DFT results

## slab of GaN(0001) passivated with NH2 on ¾ of its uppermost Ga atoms and NH3 on the remaining ¼, after one-for-one replacement of NH2 by F to a coverage of 1.0 F/nm², 1.05 nm² cell
r2SCAN+rVV10 results
remark: from a provisional projection; the polar slab has an unscreened field
mean F-Ga ICOHP (added F bonded to 1 Ga): -5.89 eV
mean F-Ga bond order ICOBI (added F bonded to 1 Ga): 0.52